Calculated properties

TlICl2 (space group P63/mmc) by HSE06 hybrid DFT -> theoretical lowest direct bandgap 3.12 eV, theoretical E_gap with SO coupling 2.88 eV, theoretical Eg^dir (with SOC) 2.97 eV
Na2Mg(CO3)2 (space group R-3) by HSE06 hybrid DFT -> theoretical lowest direct bandgap 6.68 eV, theoretical E_gap with SO coupling 6.58 eV
Cu2CdSiTe2S2 (space group C2, no. 5) by HSE06 hybrid DFT -> theoretical lowest direct bandgap 1.62 eV, theoretical E_gap with SO coupling 1.55 eV, theoretical Eg^dir (with SOC) 1.55 eV
TlCdFe2Cl8 (space group P1) by HSE06 hybrid DFT -> theoretical lowest direct bandgap 2.59 eV, theoretical E_gap with SO coupling 1.49 eV
Zn2GaCr3Se8 (space group R-3m) by HSE06 hybrid DFT -> theoretical lowest direct bandgap 1.23 eV
CsKAuSb (space group P2_1/m, no. 11) by HSE06 hybrid DFT -> theoretical lowest direct bandgap 1.30 eV, theoretical E_gap with SO coupling 1.12 eV, theoretical Eg^dir (with SOC) 1.23 eV
CaPO3 (space group P2_1/c, no. 14) by HSE06 hybrid DFT -> theoretical lowest direct bandgap 7.04 eV, theoretical E_gap with SO coupling 6.96 eV
C11H12Cl2N2OS (space group P-1, no. 2) by HSE06 hybrid DFT -> theoretical lowest direct bandgap 4.16 eV, theoretical E_gap with SO coupling 4.13 eV
Ba2CaO2Cl2 (space group I4/mmm, no. 139) by HSE06 hybrid DFT -> theoretical lowest direct bandgap 4.64 eV, theoretical E_gap with SO coupling 4.63 eV
Tl2S3 (space group Cmc2_1, no. 36) by HSE06 hybrid DFT -> theoretical lowest direct bandgap 1.31 eV, theoretical E_gap with SO coupling 1.17 eV, theoretical Eg^dir (with SOC) 1.21 eV
mullite-type BiMn2O5 by HSE06 hybrid DFT -> theoretical lowest direct bandgap 2.63 eV, theoretical E_gap with SO coupling 2.52 eV; vs experiment: band gap 1.2 eV (approximate value)
NaBa3RuO6 (space group R-3c, no. 167) by HSE06 hybrid DFT -> theoretical lowest direct bandgap 2.95 eV
TbBe3P3 (space group R-3) by HSE06 hybrid DFT (remark: 4f levels left out) -> theoretical lowest direct bandgap 1.53 eV
CsDyVBr6 (space group P312) by HSE06 hybrid DFT (remark: 4f levels left out) -> theoretical lowest direct bandgap 4.21 eV
Rb3FeO3 (space group C2/m, no. 12) by HSE06 hybrid DFT -> theoretical lowest direct bandgap 3.51 eV
KLiBeS2 (space group I-4m2, no. 119) by HSE06 hybrid DFT -> theoretical lowest direct bandgap 4.24 eV, theoretical E_gap with SO coupling 4.19 eV